Computed values

Crystal; Case; Theory; Remark; Result
free-standing ZrO2 slab (parent phase: polar orthorhombic Pca21, orientation: (001), cation layers: 8); [001] polar axis, fluorine replacing oxygen 2 for 1, 2 O replaced per 27 Å² on each face, face polarity from the unrelaxed cut; one-shot HSE06 on r2SCAN+rVV10 orbitals and geometries; "not checked against measurements; the film left that phase as it relaxed, and what it became depends on the search; rough, as the bare film leaves this phase"; energy change from the bare film (per O replaced by 2 F, taking up HF and giving off H2O, negative if favorable) -2.428 eV
substrate-free HfO2 film 8 cation layers thick, cut parallel to the (100) plane of the tetragonal P42/nmc crystal; H2O adsorbed on both surfaces at 3 per 37 Å² each, indexed to lattice parameters 3.6, 3.6 and 5.2 Å; PBEsol on r2SCAN+rVV10 geometries; "the same calculation in r2SCAN+rVV10 missed its lab check; it may have no barrier to the lower form; rough, as the bare film leaves this phase; only metastable"; energy change from the bare film (per H2O taken up, negative if favorable) -1.187 eV